[DFT-r2SCAN] Ba2Au6GaBi (space group No. 12): reflectance (λ = 450 nm) = 54 %, reflectance (λ = 550 nm) = 57 %, reflectance (λ = 633 nm) = 60 %, reflectance (λ = 650 nm) = 61 %
[DFT-r2SCAN] La2Mg3Pt2Al (space group No. 8): aluminum electric field gradient (Vzz) = 1.22 ×10²¹ V/m², electric field gradient asymmetry η at the aluminum nucleus = 0.40, magnitude of the Al quadrupole coupling constant = 4.32 MHz, highest ν_NQR(Al) = 1.26 MHz
[r²SCAN+rVV10] CsLiPuCl4 (space group No. 11): energy above the convex hull = 28 meV atom⁻¹, E_coh = 3.87 eV per atom, density = 4.71 g/cc, formation energy E_f calculated with spin–orbit coupling (SOC) = -2.210 eV per atom
[DFT-r2SCAN] MgNiIn4 (space group No. 140) (remark: metallic, and in good metals electrons carry most of the heat): ratio of bulk to shear moduli (K/G) = 2.58, P-wave velocity VP = 3.67 km s⁻¹, shear sound velocity = 1.86 km s⁻¹, average speed of sound = 2.08 km s⁻¹, T_Debye = 224 K, minimum phonon thermal conductivity = 0.54 W/m-K
[DFT-r2SCAN] RbPbCuF6 (space group No. 74): electron mass parallel to the a-axis = 1.9 m0, effective electron mass in the c direction = 28 m0, electron effective mass along the b axis = 36 m0
[DFT-r2SCAN] Ba3CaLa2Cu6O13 (space group No. 8): second-order elastic constant C44 = 35.8 GPa, second-order elastic constant C55 = 24.2 GPa, second-order elastic constant C66 = 72.4 GPa, second-order elastic constant C15 = -4.6 GPa, second-order elastic constant C25 = 2.1 GPa, second-order elastic constant C35 = -10.0 GPa
[DFT-r2SCAN] VPd3Pt2 (space group Cmmm): reflectance (λ = 450 nm) = 68 %, reflectance (λ = 550 nm) = 68 %, reflectance (λ = 633 nm) = 68 %, reflectance (λ = 650 nm) = 68 %
[DFT-r2SCAN] Ba2Au5Ga (space group No. 107): ε1 at 633 nm = -0.37, ε2 at 633 nm = 13
[DFT-r2SCAN] SrCaCuGe3 (space group No. 69): average Bader volume per Sr atom = 19.2 Å³, average Bader volume per Ca atom = 15.0 Å³, average Bader volume per Cu atom = 20.1 Å³, average Bader volume per Ge atom = 27.3 Å³
[DFT-r2SCAN] LaCuZn (space group No. 62): lanthanum electric field gradient (Vzz) = -4.99 ×10²¹ V/m², electric field gradient asymmetry η at the lanthanum nucleus = 0.18, magnitude of the La quadrupole coupling constant = 24.8 MHz, highest ν_NQR(La) = 5.31 MHz, copper electric field gradient (Vzz) = 5.14 ×10²¹ V/m², electric field gradient asymmetry η at the copper nucleus = 0.04
[DFT-r2SCAN] Fr4Tl5As (space group No. 79): thallium 6s occupation number per atom = 1.6, occupied Tl 6s band centre relative to the VBM = -5.67 eV, thallium 6p occupation number per atom = 1.9, occupied Tl 6p band centre relative to the VBM = -1.75 eV, arsenic 4s occupation number per atom = 1.7, occupied As 4s band centre relative to the VBM = -10.11 eV
[DFT-r2SCAN] Mn2Co2Pd2GaAl (space group No. 115): cobalt electric field gradient (Vzz) = 0.20 ×10²¹ V/m², electric field gradient asymmetry η at the cobalt nucleus = 0.14, magnitude of the Co quadrupole coupling constant = 2.03 MHz, highest ν_NQR(Co) = 0.434 MHz, aluminum electric field gradient (Vzz) = -0.04 ×10²¹ V/m²
[DFT-r2SCAN] Ca3NiIn3Ge2 (space group No. 189): ωp = 3.15 eV, √⟨v_F²⟩ = 5.86 ×10⁵ m/s, resistivity–mean free path product (ρλ) = 30.9 ×10⁻¹⁶ Ω m², minimum unscreened plasma frequency = 3.02 eV, maximum plasma frequency = 3.40 eV, product of resistivity and electron mean free path along the most favourable axis = 24.9 ×10⁻¹⁶ Ω m²
[DFT-r2SCAN] Zn2SnSiN4 (space group No. 31): second-order elastic constant C44 = 76.3 GPa, second-order elastic constant C55 = 79.8 GPa, second-order elastic constant C66 = 88.8 GPa
[r²SCAN+rVV10] Ag2SnSeS2 (space group No. 36): ratio of bulk to shear moduli (K/G) = 5.07, P-wave velocity VP = 3.58 km s⁻¹, shear sound velocity = 1.41 km s⁻¹, average speed of sound = 1.60 km s⁻¹, T_Debye = 163 K, minimum phonon thermal conductivity = 0.42 W/m-K
[r²SCAN+U] MnTi(PO4)2 (space group No. 146): manganese 3d occupation number per atom = 5.1, occupied Mn 3d band centre relative to the VBM = -2.89 eV, titanium 3d occupation number per atom = 1.9, occupied Ti 3d band centre relative to the VBM = -5.84 eV, phosphorus 3p occupation number per atom = 1.0, occupied P 3p band centre relative to the VBM = -6.99 eV